## interstitial H in amorphous In-Ga oxide (In:Ga = 1:5), 180-atom sample no. 4, Fermi level at the conduction band minimum, against ½H2
HSE06 (relaxed in HSE06) results
remark: a learned potential made the glass; not checked against measurements; includes a lasting rearrangement of the glass
minimum formation energy across sites in the -1 charge state (O–H configuration with two electrons trapped nearby): -0.22 eV

## oxygen vacancy in amorphous mixed Ga–Zn oxide, metal ratio Ga:Zn = 1:5, 150-atom sample no. 5, Fermi level at the conduction band minimum, against ½O2
HSE06 (relaxed in HSE06) results
remark: a learned potential made the glass; not checked against measurements
formation energy at the most stable site in charge state +2: 3.11 eV
formation energy at the most stable site in charge state 0: 2.85 eV

## H_i in a-Ga-Zn-O (Ga:Zn = 1:2), 156-atom sample no. 3, Fermi level at the conduction band minimum, against ½H2
r2SCAN results
remark: a learned potential made the glass; not checked against measurements; includes a lasting rearrangement of the glass
minimum formation energy across sites in the -1 charge state (O–H configuration with two electrons trapped nearby): 0.46 eV

## H_i in a-Ga-Zn-O (Ga:Zn = 1:1), 162-atom sample no. 8, Fermi level at the conduction band minimum, against ½H2
HSE06 results
remark: a learned potential made the glass; not checked against measurements
formation energy at the most stable site in charge state +1: -0.48 eV
formation energy at the most stable site in charge state -1 (hydride only at charge -1): 0.43 eV
minimum formation energy across sites in the -1 charge state (O–H configuration with two electrons trapped nearby): 0.60 eV

## H_i defect in amorphous In-Ga-Zn oxide, cation ratio In:Ga:Zn = 1:3:6, 154-atom sample no. 4, Fermi level at the conduction band minimum, against ½H2
DD-PBE0 results
remark: a learned potential made the glass; not checked against measurements
formation energy at the most stable site in charge state +1: -0.33 eV
formation energy at the most stable site in charge state -1 (hydride only at charge -1): -0.86 eV

## H_i in a-In-Ga-O (In:Ga = 2:1), 180-atom sample no. 7, Fermi level at the conduction band minimum, against ½H2
HSE06 results
remark: a learned potential made the glass; not checked against measurements
formation energy at the most stable site in charge state +1: -1.50 eV
formation energy at the most stable site in charge state -1 (hydride only at charge -1): 0.82 eV
minimum formation energy across sites in the -1 charge state (O–H configuration with two electrons trapped nearby): 0.75 eV

## H_i defect in amorphous In-Ga-Zn oxide, cation ratio In:Ga:Zn = 4:2:3, 168-atom sample no. 5, Fermi level at the conduction band minimum, against ½H2
r2SCAN results
remark: a learned potential made the glass; not checked against measurements
formation energy at the most stable site in charge state +1: -1.52 eV
formation energy at the most stable site in charge state -1 (hydride only at charge -1): 1.04 eV

## V_O defect in amorphous Ga₂O₃, mean over samples, Fermi level at the conduction band minimum, against ½O2
r2SCAN results
remark: a learned potential made the glass; not checked against measurements
formation energy at the most stable site in charge state +2: 3.19 eV
formation energy at the most stable site in charge state 0: 3.01 eV

## H_i defect in amorphous In-Ga-Zn oxide, cation ratio In:Ga:Zn = 1:1:4, 156-atom sample no. 1, Fermi level at the conduction band minimum, against ½H2
HISS results
remark: a learned potential made the glass; not checked against measurements
formation energy at the most stable site in charge state +1: -0.65 eV
formation energy at the most stable site in charge state -1 (hydride only at charge -1): 0.52 eV
minimum formation energy across sites in the -1 charge state (O–H configuration with two electrons trapped nearby): -0.12 eV

## H_i in a-In-Zn-O (In:Zn = 1:2), 156-atom sample no. 7, Fermi level at the conduction band minimum, against ½H2
HSE06 (relaxed in HSE06) results
remark: a learned potential made the glass; not checked against measurements; includes a lasting rearrangement of the glass
minimum formation energy across sites in the -1 charge state (O–H configuration with two electrons trapped nearby): 0.04 eV

## an O vacancy in amorphous InGaZnO4 of low density (5.53 g/cm³), 168-atom sample no. 3, Fermi level at the conduction band minimum, against ½O2
HSE06 results
remark: a learned potential made the glass; not checked against measurements
formation energy at the most stable site in charge state +2: 2.49 eV
formation energy at the most stable site in charge state 0: 2.57 eV

## H_i in a-In₂O₃, 180-atom sample no. 4, Fermi level at the conduction band minimum, against ½H2
r2SCAN results
remark: a learned potential made the glass; not checked against measurements
formation energy at the most stable site in charge state +1: -1.82 eV
formation energy at the most stable site in charge state -1 (hydride only at charge -1): 0.79 eV

## an O vacancy in amorphous In-Ga oxide (In:Ga = 3:1), 180-atom sample no. 5, Fermi level at the conduction band minimum, against ½O2
HSE06 (relaxed in HSE06) results
remark: a learned potential made the glass; not checked against measurements; corrected for the glass's own relaxation
formation energy at the most stable site in charge state +2: 0.94 eV

## an O vacancy in amorphous In-Zn oxide (In:Zn = 5:1), 174-atom sample no. 1, Fermi level at the conduction band minimum, against ½O2
r2SCAN results
remark: a learned potential made the glass; not checked against measurements
formation energy at the most stable site in charge state +2: 0.98 eV

## V_O in a-In-Ga-Zn-O (In:Ga:Zn = 4:1:1), 174-atom sample no. 4, Fermi level at the conduction band minimum, against ½O2
r2SCAN results
remark: a learned potential made the glass; not checked against measurements
formation energy at the most stable site in charge state 0: 2.78 eV

## H_i defect in amorphous In-Ga-Zn oxide, cation ratio In:Ga:Zn = 1:4:1, 174-atom sample no. 3, Fermi level at the conduction band minimum, against ½H2
HSE06 results
remark: a learned potential made the glass; not checked against measurements
formation energy at the most stable site in charge state +1: -0.38 eV
formation energy at the most stable site in charge state -1 (hydride only at charge -1): 0.13 eV